Calculated properties

Task: estimate the DFT (r2SCAN) result for yttrium-doped GaSb (F-43m) with a dopant concentration of 5.5×10²⁰ atoms/cm³ (3.12% of the gallium replaced) (q = 0 dopants in a periodic supercell, undoped-host r2SCAN+rVV10 lattice parameters, 3m site symmetry, scalar-relativistic) (remark: the same calculation in HSE06 missed its lab check; another form is close in energy, and other methods may prefer it).
Answer: calculated change in the band gap on doping (between the host-like band edges) -0.008 eV